Fe5Pt2PdNi2 (P4/mmm), (110) surface, 5.6 Å film / HSE06 / work function 4.61 eV
Sn3Sb2As (I4/mmm), neutral Sn vacancy (next to 1 As and 5 Sb), 30-atom cell / r2SCAN / density of states within about 0.4 eV of the Fermi level 0.449 states/eV per atom
AlCoRhRu (P3m1) / HSE06 / net magnetic moment 0.83 μB per atom
AgInMgSe3 (Cm), (010) facet, t_film = 4.2 Å / optB88-vdW / theoretical band gap 1.93 eV
NiAuSnSb (P3m1), (11-20) surface, 8.2 Å film / HISS+SOC / work function 4.84 eV
NbPV (P31m) / r²SCAN-L / density of states within about 0.4 eV of the Fermi level 0.658 states/eV per atom
Cr2Si2Yb (I4/mmm), (100) facet, t_film = 7.4 Å / LDA (remark: doubtful) / work function 4.47 eV
Al3Cu3Ti2 (Pmmm) / r²SCAN+D3(BJ)-ATM / density of states within about 0.4 eV of the Fermi level 0.679 states/eV per atom
Cd4MgSeTe4 (Cm) / r2SCAN / lattice constant a 15.13 Å / lattice constant b 4.571 Å / lattice constant c 11.17 Å / β of the conventional cell 119.7 °
CoMg2Zn3 (R-3m), Zn_{Mg}^{×} center, 24-atom simulation cell / r2SCAN / density of states within about 0.4 eV of the Fermi level 0.442 states/eV per atom
Cu5Pd4 (Immm) / r²SCAN+SOC / theoretical band gap 0.00 eV
C8Hf2Mo3Ta3 (P1), Mo_{Ta}^{×} center (site 2 of 3), supercell size: 32 atoms, reference: pure elements / LDA (remark: doubtful: it includes the strain energy of another functional's geometry) / formation energy 1.61 eV
In5Ga3Se8 (Pm), S substituting for Se (site 8 of 8), 12.5% S / optB88-vdW / theoretical widest gap near the Fermi level 0.438 eV / theoretical gap between filled and empty levels 0.438 eV
Al5Cu7Ti (C2), Si_{Al} center (next to 6 Cu), substituted fraction x = 1/10 / r²SCAN+D3(BJ)-ATM / substitution energy 0.16 eV
Hg2SSe (Cm) / LDA (remark: doubtful: it includes the strain energy of another functional's geometry) / formation energy -0.24 eV per atom
VRh5, (010) film, about 11 Å thick, with Ir for the outermost Rh / TM / work function 5.13 eV
MnO4Ti (P2/c), Va_{Ti}^{×} center, 24-atom simulation cell / r2SCAN (remark: not the ground state) / theoretical widest gap near the Fermi level 0.750 eV / theoretical gap between filled and empty levels 0.000 eV
BaSbTl (P6_3mc), (10-10) facet, t_film = 4.2 Å / HISS / electron affinity 2.93 eV
Al3Ge2La (P6_3/mmc) / HSE06 (remark: doubtful) / density of states within about 0.4 eV of the Fermi level 0.372 states/eV per atom
Mg2O8P2Sr (P-3), (10-11) facet, t_film = 3.9 Å / r²SCAN+rVV10 / surface energy 0.68 J/m²
Pt2In3 (P-3m1), Na substituting for In (6-fold site), 1 in 18 / HSE06 / density of states within about 0.4 eV of the Fermi level 0.200 states/eV per atom
Ti2MnFe (Fm-3m) / LDA (remark: doubtful: it includes the strain energy of another functional's geometry) / formation energy -0.41 eV per atom
CaF6Ti (C2/m), (100) facet, t_film = 4.1 Å / PBEsol / electron affinity 4.37 eV
Hf2TiSe6 (P-31m), sheet, 4 layers / LDA / theoretical band gap 0.00 eV
IrRhSnZn, (110)-cut slab, thickness ~9 Å, Co replacing the outermost Ir atoms / PBEsol / work function 4.79 eV
CoGeSc, (10-10)-cut slab, thickness ≈ 11 Å, indices referred to the ordered cell, Ti substituted for the outermost Sc / LDA / density of states within about 0.2 eV of the Fermi level 0.899 states/eV per atom / spin polarisation near the Fermi level -0.84 % / largest spin moment on one atom 0.162 μB
RuB (P63/mmc), (10-10) surface, 12.3 Å film / r²SCAN+SOC / density of states within about 0.2 eV of the Fermi level 0.374 states/eV per atom
Mg3ScNi4 (P4/mmm), (110) surface, 6.5 Å film / HSE06 / work function 3.95 eV
Mg2SrY (P4/mmm), (110) facet, t_film = 13.9 Å / optB88-vdW (remark: doubtful: it includes the strain energy of another functional's geometry) / surface energy 0.89 J/m²
Zr8Ga4CN3 (P-3m1), neutral N vacancy (site 2 of 2), 48-atom cell / r2SCAN / density of states within about 0.4 eV of the Fermi level 0.396 states/eV per atom
As2BaO6 (C2/c) / HSE06 / lattice constant a 7.384 Å / lattice constant b 17.83 Å / lattice constant c 4.993 Å
Te4Zr5 (I4/m), Lu_{Zr} center (7-fold site), substituted fraction x = 1/15 / r2SCAN / density of states within about 0.4 eV of the Fermi level 0.654 states/eV per atom